Computed values

Calculations on Pb incorporated on the Al sublattice (Pb_Al) in Ti4AlCN2 (P6_3/mmc) (Pb doping level: 25%) with OFR2 yield a density of states within about 0.4 eV of the Fermi level of 0.416 states/eV per atom. With GAM, we obtain for B20 NiSi (P213) a density of states within about 0.4 eV of the Fermi level of 0.331 states/eV per atom. Calculations on NiAg4Al5 (Pm) with r2SCAN meta-GGA yield a density of states within about 0.4 eV of the Fermi level of 0.256 states/eV per atom. With DFT (PBEsol), we obtain for La2Ru3RhGe4 (P-4m2) a density of states within about 0.4 eV of the Fermi level of 0.479 states/eV per atom. With HSE06 hybrid DFT, we obtain for neutral H in an interstitial position (H_i) in RuCu4Al5 (Cm) (periodic cell with 30 atoms) a density of states within about 0.4 eV of the Fermi level of 0.245 states/eV per atom. Calculations on HfZrO (P2/m) with HSE06 hybrid DFT yield a density of states within about 0.4 eV of the Fermi level of 0.274 states/eV per atom, a shear modulus (Hill average) of 117.2 GPa, a Young's modulus (Hill average) of 288.0 GPa, a Poisson's ratio (Hill average) of 0.229, a longitudinal speed of sound in a polycrystal of 5.717 km/s and a transverse speed of sound in a polycrystal of 3.391 km/s. With HSE06 hybrid DFT, we obtain for La incorporated on the Ba sublattice (La_Ba) in BaPt4Si4 (I4/m) (1 in every 4 substituted) a density of states within about 0.4 eV of the Fermi level of 0.243 states/eV per atom. With HSE06 hybrid DFT, we obtain for a neutral Zn-on-Au antisite defect (Zn_Au) in IrAu2Zn5 (C2/m) (periodic cell with 32 atoms) a density of states within about 0.4 eV of the Fermi level of 0.235 states/eV per atom. Calculations on Ta incorporated on the Ti sublattice (Ta_Ti) (next to 8 Ru) in Ti3Nb2Ru6Al (Pmm2) (1 in every 6 substituted) with r²SCAN+rVV10 (remark: doubtful: the average over energy may be far from the value at the Fermi level itself, and can even change the other way) yield a density of states within about 0.4 eV of the Fermi level of 0.601 states/eV per atom. With r²SCAN-L, we obtain for MgCu9In2 (C2/m) a density of states within about 0.4 eV of the Fermi level of 0.374 states/eV per atom. With DFT (PBEsol), we obtain for Al incorporated on the Co sublattice (Al_Co) in CoNi3Ge2Si2 (Amm2) (1 in every 4 substituted) a density of states within about 0.4 eV of the Fermi level of 0.337 states/eV per atom. With r2SCAN meta-GGA, we obtain for In incorporated on the Si sublattice (In_Si) in CdSiAs2 (P-4m2) (1 in every 8 substituted) a density of states within about 0.4 eV of the Fermi level of 0.250 states/eV per atom. With DFT-LDA, we obtain for Pd incorporated on the Rh sublattice (Pd_Rh) (site 1 of 2) in RhAl2 (P-62m) (Pd doping level: 16.7%) a density of states within about 0.4 eV of the Fermi level of 0.281 states/eV per atom. Calculations on a neutral missing K atom (v_K) in elpasolite Rb2KNiF6 (periodic cell with 40 atoms) with r2SCAN meta-GGA yield a density of states within about 0.4 eV of the Fermi level of 0.148 states/eV per atom, a spin polarisation near the Fermi level of 99.90 %, a net spin moment of the cell of 3 μB and a largest spin moment on one atom of 0.749 μB. With rev-vdW-DF2, we obtain for TaNb12Sb3 (Pmmm) a density of states within about 0.4 eV of the Fermi level of 0.777 states/eV per atom. Calculations on Si incorporated on the Bi sublattice (Si_Bi) (5-fold site) in BaRhPdBi2 (P-1) (1 in every 12 substituted) with DFT (PBEsol) yield a density of states within about 0.4 eV of the Fermi level of 0.589 states/eV per atom. With HSE06 hybrid DFT, we obtain for TiS (P63/mmc) a density of states within about 0.4 eV of the Fermi level of 0.373 states/eV per atom. With vdW-DF-cx, we obtain for Nb incorporated on the Sc sublattice (Nb_Sc) in Sc2C (P-3m1) (1 in every 18 substituted) a density of states within about 0.4 eV of the Fermi level of 0.864 states/eV per atom. Calculations on As substituting for N (next to 3 Hf and 3 Sc) in Sc5Hf3N8 (R-3m) (1 in 16) with HSE06 hybrid DFT yield a density of states within about 0.4 eV of the Fermi level of 0.180 states/eV per atom. Calculations on Ba substituting for Sr in SrBiAs (C2/c) (1 in 10) with HSE06 hybrid DFT (remark: doubtful) yield a density of states within about 0.4 eV of the Fermi level of 0.267 states/eV per atom. Calculations on In2S (P2_1/m) with r2SCAN meta-GGA yield a density of states within about 0.4 eV of the Fermi level of 0.209 states/eV per atom, a shear modulus (Hill average) of 22.94 GPa, a Young's modulus (Hill average) of 58.38 GPa, a Poisson's ratio (Hill average) of 0.272, a longitudinal speed of sound in a polycrystal of 3.537 km/s and a transverse speed of sound in a polycrystal of 1.979 km/s. With DFT-LDA, we obtain for a neutral Ag-on-Ga antisite defect (Ag_Ga) (site 2 of 3) in Mg2AgGa8 (P4/mmm) (periodic cell with 33 atoms) a density of states within about 0.4 eV of the Fermi level of 0.359 states/eV per atom. With r²SCAN+SOC, we obtain for Cd incorporated on the Ga sublattice (Cd_Ga) in Ba5Ga2Al3Sn (P-6m2) (Cd doping level: 12.5%) (remark: doubtful) a density of states within about 0.4 eV of the Fermi level of 0.337 states/eV per atom. With r2SCAN meta-GGA, we obtain for a neutral Ti-on-Ru antisite (next to 8 Ti) in Ti2Ru3IrAl2 (P4/mmm) (32-atom cell) a density of states within about 0.4 eV of the Fermi level of 0.437 states/eV per atom. With r²SCAN+SOC, we obtain for Mg3Y3PdAuCu (P3) a density of states within about 0.4 eV of the Fermi level of 0.715 states/eV per atom. With r2SCAN meta-GGA, we obtain for Sb substituting for Si (next to 3 Fe, 1 Si and 5 Ti) in FeTi2Si2 (C2/m) (1 in 12) (remark: doubtful: the average over energy may be far from the value at the Fermi level itself, and can even change the other way) a density of states within about 0.4 eV of the Fermi level of 0.607 states/eV per atom. With EV93, we obtain for neutral H in an interstitial position (H_i) in MnIn2SnO6 (R3) (periodic cell with 40 atoms) a density of states within about 0.4 eV of the Fermi level of 0.042 states/eV per atom, a spin polarisation near the Fermi level of -12.34 %, a net spin moment of the cell of 19.95 μB and a largest spin moment on one atom of 4.481 μB. With HSE06 hybrid DFT, we obtain for a neutral missing Rh atom (v_Rh) in YSc2RhAl3Si2 (Amm2) (periodic cell with 36 atoms) a density of states within about 0.4 eV of the Fermi level of 0.303 states/eV per atom. Calculations on HfTaAl4 (F-43m) with DFT (PBEsol) yield a density of states within about 0.4 eV of the Fermi level of 0.461 states/eV per atom. With DFT (PBEsol), we obtain for Mn incorporated on the Nb sublattice (Mn_Nb) in NbW3Mo2C3 (P3m1) (1 in every 4 substituted) a density of states within about 0.4 eV of the Fermi level of 0.468 states/eV per atom. With DFT (PBEsol), we obtain for a neutral missing Ti atom (v_Ti) (site 3 of 3) in Ti6RuAlC4 (P-6m2) (periodic cell with 48 atoms) a density of states within about 0.4 eV of the Fermi level of 0.423 states/eV per atom. With rev-vdW-DF2, we obtain for SrMg2Pd (Cmcm) a density of states within about 0.4 eV of the Fermi level of 0.529 states/eV per atom.